Computed values

α-As2Te3 [C2/m], interstitial Ni
functional: r2SCAN+rVV10
Bader charge of the Ni atom (defect charge +2): 0.10 e
Bader charge of the Ni atom (defect charge 0): 0.04 e